## SrYF5 (space group C2/c)
HSE06 results
calculated bandgap: 9.5 eV

## ScIn3AlN5 (space group R3m)
HSE06 results
E_form: -0.5 eV per atom

## AsCu3 (space group Pm-3m)
HSE06 results
calculated bandgap: 0.0 eV

## LiFe3C (space group Pm-3m)
r²SCAN results
remark: doubtful; without LO-TO splitting
maximum zone-center phonon frequency (no LO-TO splitting): 730 cm-1